Simulation summary

Compound; Case; Theory; Remark; E(parent bulk) − E(monoclinic P21/c bulk) [meV per cation]
unsupported 3-cation-layer HfO2 (101) slab cleaved from the tetragonal P42/nmc phase; indexed on a 3.6 × 3.6 × 5.2 Å cell, with 4 × (O replaced by 2 F) on each face per 45 Å² cell; r²SCAN+rVV10; not checked against measurements; 127.8
unsupported 4-cation-layer ZrO2 (112) slab cleaved from the tetragonal P42/nmc phase; indexed on a 3.6 × 3.6 × 5.2 Å cell, bare; LDA on r²SCAN+rVV10 geometries; not checked against measurements; 54.7